Simulation summary

Cs1 P2 S7 V1 [C2] by PBEsol+DMFT => largest lasting magnetic moment of any d shell in the paramagnetic regime 2.052 μB, largest instantaneous d-shell magnetic moment 2.357 μB